Calculated properties

Fe8Co in I4/mmm; r²SCAN+rVV10; calculated band gap 0.00 eV
WC-type VN in P-6m2; r2SCAN; calculated band gap 0.00 eV [measured: VN (NaCl type, Fm-3m): band gap = 0 eV (a metal, no gap)]
Ag2MgSiSe4 in Pmn21; HSE06; calculated band gap 1.96 eV
Na2MgSnTe4 in I222; r²SCAN+rVV10; calculated band gap 0.95 eV